Calculated properties

Y-doped Σ7 (21-30)[0001] symmetric tilt grain boundary of hcp Ru, solute on the Ru site 2.3 Å away from the interface plane, boundary area of 0.61 nm² per solute atom
functional: r2SCAN
remark: this method missed its lab check
energy of the segregated solute minus that of the solute on a substitutional site in bulk Ru: -1.73 eV

carbon (Fd-3m, #227), Si_C–Mg_C complex, charge +1, spin 1/2, about Cs symmetry, nucleus: Si with 3 C at 1.82 Å and 1 Mg at 2.23 Å, part of the defect, 2.38 Å from the atom with the most spin
functional: HSE06
remark: probably depends on the cell's size; the isotropic part lacks core polarization
²⁹Si isotropic hf coupling (A_xx + A_yy + A_zz)/3: 47.4 MHz
²⁹Si anisotropic hyperfine parameter b (with A∥ = a + 2b): 2.20 MHz

amorphous phase of In-Ga-Zn-O with 4:1:1 cation stoichiometry, O atom (bonded to 2 In, 1 Ga and 1 Zn; 3.70 Å from the defect) at an O vacancy holding one H (charge +1; as H on metal; the missing O was bonded to 2 In, 1 Ga and 1 Zn; nearest metals Ga at 1.6 Å, Zn at 2.1 Å, In at 2.4 Å, In at 2.5 Å and Ga at 3.2 Å)
functional: r2SCAN
remark: not checked against measurements; a learned potential made the glass; without the cell's charged background, about 0.2 eV higher per unit of positive charge; with the core hole its sign may differ
initial-state oxygen 1s core-electron binding energy minus its mean value in the film without defects: 0.53 eV
ΔE_B(O 1s, initial state) with respect to the same site in the defect-free cell: -0.11 eV

oxygen vacancy near the SiO2/Si(110) interface, 3.4 Å from interface 2 in a-SiO2, coordinated by 2 Si
functional: TASK
remark: one site in one model; one charge is only metastable; its rebonding leaves an atom further out short of a bond; the same calculation in HSE06 missed its lab check
E_t − E_v (+2/0), Si: -0.69 eV

titanium silicon carbide (P63/mmc, #194), sodium hopping between interstitial positions
functional: RPBE on r2SCAN geometries
remark: not checked against measurements
migration barrier within the (001) plane: 0.25 eV
upper bound on the 3D migration barrier: 6.22 eV
highest saddle-point energy along the Na diffusion path relative to bulk Na: 4.01 eV

the aqueous cleavage of the Hf-O bond of Hf(OH)3-OHf(OH)3 (a cluster model of HfO2) by HF2⁻, 4 further explicit waters, etchant at 1 mol/L, an alternative to the lowest path found, a path on which the metal first binds the new group
functional: ωB97M-V/SMD//B3LYP-D4
remark: this method missed its lab check; the metal has fewer neighbors than in many solids, so may react far more easily than its film; the metal may hold too few waters; ωB97M-V's barriers on metals are below measured ones; forms with a further bridge, which can be much lower, were left out
Δ‡G at 25 °C (greatest increase from the reactants or any preceding local minimum): 55.6 kJ/mol

gallium nitride, point defect Rh_i, charge +1, spin 1, about C3v symmetry, nucleus: Ga with 4 N at 1.92 to 1.94 Å, 4.12 Å from the atom with the most spin, mean of 3 alike
functional: PBEsol on HSE06 geometries
⁶⁹Ga quadrupolar coupling constant C_Q: 5.98 MHz
atomic spin population (Voronoi partitioning): 0.024 electrons

AlF3/α-AlF3(01-12) with one AlF3 unit added, reaction Al* + 3 F* + 2 THF(g) → AlF3(THF)2(g) at the added Al atom (originally bonded to 5 F), in-plane supercell area: 1.92 nm2
functional: ωB97M-V//r2SCAN+rVV10
remark: not checked against measurements
overall reaction energy per atom removed: 0.78 eV